| crystal | space group | experiment | functional | formation energy [eV per atom] |
|---|---|---|---|---|
| LaNi | Cmcm | formation enthalpy -49.6 kJ/mol (CrB type) | MACE-MPA-0 (machine-learned potential) | -0.34 |